- CN$_{2}$Rb$_{2}$ in C2/m, monoclinic: r²SCAN+rVV10 energy of formation -0.60 eV/atom
- ScNi4Zn in F-43m, (111) surface, no spin: RPBE surface energy 1.61 J/m2
- beta-GaHO$_{2}$(010) slab: r2SCAN meta-GGA ionization energy 5.52 eV
- Mg3HgO4 in Pmn21: a search for surface states (r²SCAN) theoretical reach of empty surface states into the gap 0.00 eV, theoretical reach of filled surface states into the gap 0.11 eV, theoretical part of the gap that surface states fill 0.11 eV
- CdGaSbTe in R3m, rhombohedral: r²SCAN+rVV10 energy of the cheapest swap of two unlike atoms 0.38 eV
- neodymium rhodium bromide (NdRhBr) in R-3m, rhombohedral: rev-vdW-DF2 volume 27.6 Å³/atom
- lutetium scandium oxide (LuScO$_{3}$) in P6$_{3}$cm, hexagonal: HSE06 hybrid DFT theoretical least direct gap 4.71 eV
- copper vanadium telluride (Cu$_{3}$VTe$_{4}$) in P-43m, cubic: r²SCANh energy of formation -0.35 eV/atom
- Br$_{2}$CdCl$_{2}$Tl$_{2}$(010) slab in Ama2, orthorhombic: r²SCAN+rVV10 ionization energy 6.27 eV
- manganese cobalt germanide (MnCo$_{3}$Ge$_{2}$) in P-3m1, trigonal: r2SCAN meta-GGA density 8.91 g/cm³, energy above competing phases 30 meV/atom, cohesive energy 4.38 eV/atom, states at Fermi level 0.28 per eV per atom
- ZnAl2O4 spinel in Fd-3m: r²SCAN (on a learned potential's structures, which DFT didn't relax again where its forces were small, with any size correction from that potential's own relaxations) migration barrier for interstitial H along the easiest path 0.37 eV
- AgBiO2 in P21/m: optB86b-vdW density 8.11 g/cm³, energy above competing phases 18 meV/atom